PBEsol on HSE06 geometries predicts that Tc on Sn's site in rutile SnO2 (P42/mnm) (charge +1, spin 1, about C2h symmetry, nucleus: Sn with 6 O at 2.05 to 2.13 Å, 3.2 Å from the atom with the most spin, mean of 2 alike) (remark: the isotropic part lacks core polarization) has a ¹¹⁹Sn isotropic hyperfine parameter of -483 MHz and an anisotropic part (A∥ − a)/2 of the ¹¹⁹Sn hyperfine interaction of -8.74 MHz.